crystal & case & functional & remark & result \\
\hline
Si-I & substitutional Au dopant complexed with the C interstitial, Q = 0, S = 3/2, point group ~Cs & r²SCAN on HSE06 geometries & a state with opposed spins is lower; the ground state is unsure & N↑ − N↓ summed over all Au atoms 0.28 electrons; N↑ − N↓ summed over all C atoms 0.58 electrons; N↑ − N↓ summed over all Si atoms 2.14 electrons \\
beta-Si$_3$N$_4$ & substitutional Au on the Si site, q = +1, S = 1, approximate C1 symmetry & r²SCAN on HSE06 geometries & - & N↑ − N↓ summed over all Au atoms 0.36 electrons; N↑ − N↓ summed over all N atoms 1.60 electrons; N↑ − N↓ summed over all Si atoms 0.04 electrons \\
monoclinic HfO$_2$ & substitutional Au on the Hf site, -2 charge state, S = 1/2, symmetry close to C1 & r²SCAN on HSE06 geometries & - & N↑ − N↓ summed over all Au atoms 0.52 electrons; N↑ − N↓ summed over all Hf atoms 0.03 electrons; N↑ − N↓ summed over all O atoms 0.45 electrons \\